DFT results

With PBE, we obtain for antifluorite Mg$_2$Pb (+1.5% isotropic strain within the (001) plane) a calculated band-gap energy of 0.00 eV.
Calculations on ordered Sn$_{0.125}$Si$_{0.875}$C [P3m1] with HSE06@PBE yield a calculated band-gap energy of 1.75 eV.
Calculations on lanthanum copper sulfide (LaCu$_3$S$_3$) [R-3] with MACE-MPA-0 (machine-learned potential) yield a second-order elastic constant C$_{44}$ of 26.36 GPa, a Poisson's ratio (Voigt–Reuss–Hill average) of 0.293, a speed of sound (longitudinal, polycrystalline) of 4.519 km/s, a polycrystalline shear wave velocity of 2.446 km/s and a Θ$_D$ (elastic) of 303.9 K.
Calculations on MgZnCl4 [C2/m] (-0.8% biaxial strain in the (100) plane) with PBE+D3(BJ) (remark: doubtful) yield a hole effective mass m$_h$* harmonically averaged over directions of 1.337 m₀.